Calculated properties

formula; symmetry; system; theory; remark; highest-frequency Γ mode without LO–TO splitting [cm⁻¹]
Fr₂WOCl₅; I4mm; +2% (001) biaxial strain; PET-MAD-S 1.6 (machine-learned potential); without LO-TO splitting; 970